Calculated properties

glassy In2O3, In atom (bonded to 5 O; 3.52 Å from the defect) at an O vacancy holding one H (charge +1; as H on metal; the missing O was bonded to 4 In; nearest metals In at 2.3 Å, In at 2.4 Å, In at 2.5 Å, In at 2.6 Å and In at 3.5 Å)
functional: DFT-r2SCAN
remark: not checked against measurements; a learned potential made the glass; without the cell's charged background, about 0.2 eV higher per unit of positive charge; with the core hole its sign may differ
initial-state ΔBE(In 1s) vs. the In mean in the defect-free film: 0.23 eV
initial-state chemical shift of the In 1s XPS binding energy from the same atom's defect-free value: 0.04 eV